Task: estimate the QSGW result for MgAl₂GeO₆ in P3̄m1, trigonal (biaxial ε∥ = -1.6%, (0001) plane).
Answer: theoretical Eg 4.46 eV

Q: What does r2SCAN meta-GGA give for Ti₃MoAl₂ in P3̄m1, trigonal (+1.5% axial strain along [0001] at fixed cross-section)?
A: The theoretical Eg is 0.00 eV.

Task: estimate the r²SCANh result for PbIn2SnO6 in R-3 (at 3 GPa).
Answer: theoretical Eg 3.02 eV

Task: estimate the DFT (PBEsol) result for PtAl₅ in P3̄m1, trigonal.
Answer: theoretical Eg 0.00 eV

Task: estimate the PBEsol+DMFT result for CaPbCu₄O₆ in Pmm2, orthorhombic.
Answer: theoretical Eg 1.64 eV

Task: estimate the rev-vdW-DF2 result for Re₃Se₄Te₂ in P3m1, trigonal (3 GPa).
Answer: theoretical Eg 0.00 eV

Q: What does r2SCAN meta-GGA give for Pt₂Zn₄GaSi in P6̄, hexagonal?
A: The theoretical Eg is 0.00 eV.

Task: estimate the B3PW91 result for SrCu₃Sn₄O₁₂ in Im3̄, cubic.
Answer: theoretical Eg 3.25 eV

Task: estimate the r²SCAN-L result for Ge₃Si₄C₃ in Cm, monoclinic (+1.5% biaxial strain parallel to (100), zero out-of-plane strain).
Answer: theoretical Eg 0.00 eV

Q: What does r2SCAN meta-GGA give for Mn₃Co₄Sn₂ in P3̄m1, trigonal?
A: The theoretical Eg is 0.00 eV.

Task: estimate the r2SCAN meta-GGA result for LaCrO₄ in C2/c, monoclinic (constrained to the LaMoO₄ lattice).
Answer: theoretical Eg 0.00 eV

Task: estimate the HSE06 hybrid DFT result for coesite (SiO₂) in C2/c, monoclinic (biaxial ε∥ = +1.6%, (010) plane).
Answer: theoretical Eg 7.53 eV
In the lab, unstrained SiO2 (amorphous) shows a band gap of 8.9 eV (approximate).